DFT results

We ran PBEsol on PdAuZn in I4mm (+0.75% biaxial strain in the (001) plane) (remark: without LO-TO splitting) and found that its maximum zone-center phonon frequency (no LO-TO splitting) is 201 1/cm.